1. rubidium lanthanum tantalate (RbLaTa2O7) in P4/mmm: r²SCAN shifted to the HSE06 gap refractive index at 589 nm (across c) 1.96, refractive index at 589 nm (along c) 2.01
2. beta-CoCsO2: r²SCAN+U shifted to the HSE06 gap refractive index at 589 nm (along a) 2.14, refractive index at 589 nm (along b) 1.89, refractive index at 589 nm (along c) 2.19
3. Ge2O8PaSc in I-4m2: r²SCAN shifted to the HSE06 gap refractive index at 589 nm (across c) 1.98, refractive index at 589 nm (along c) 2.04
4. AlLa3MgO8Sr in Amm2: r²SCAN shifted to the HSE06 gap refractive index at 589 nm (along a) 2.01, refractive index at 589 nm (along b) 2.01, refractive index at 589 nm (along c) 2.07
5. Nb8O56P15 in P1: r²SCAN shifted to the HSE06 gap refractive index at 589 nm (at 34° from a) 1.52, refractive index at 589 nm (at 5° from b) 1.66, refractive index at 589 nm (nearly perpendicular to the ab plane) 1.74
6. F12RbRh3Tl2 in R-3m: r²SCAN shifted to the HSE06 gap refractive index at 589 nm (across c) 1.88, refractive index at 589 nm (along c) 1.84
7. Br6NbRbTl in C2/c: r²SCAN+rVV10 shifted to the HSE06 gap refractive index at 589 nm (at 30° from a) 1.89, refractive index at 589 nm (at 29° from c) 1.96, refractive index at 589 nm (along b) 2.02
8. Zn3TeS2 in Cc: r²SCAN shifted to the HSE06 gap refractive index at 589 nm (at 34° from a) 2.61, refractive index at 589 nm (along b) 2.62, refractive index at 589 nm (at 15° from c) 2.63
9. Ba3GeO in I4/mcm: r²SCAN+rVV10 shifted to the HSE06 gap refractive index at 589 nm (across c) 3.30, refractive index at 589 nm (along c) 3.35
10. Li2TlInCl6 in R-3: r²SCAN+rVV10 shifted to the HSE06 gap refractive index at 589 nm (across c) 1.79, refractive index at 589 nm (along c) 1.84
11. Cl11La6Pd in C2/m: r²SCAN+rVV10 shifted to the HSE06 gap refractive index at 589 nm (at 15° from c) 1.41, refractive index at 589 nm (along b) 1.59, refractive index at 589 nm (at 20° from a) 1.97
12. O9S2W in P21/c: r²SCAN+rVV10 shifted to the HSE06 gap refractive index at 589 nm (along b) 1.75, refractive index at 589 nm (at 3° from c) 1.79, refractive index at 589 nm (nearly perpendicular to the bc plane) 1.84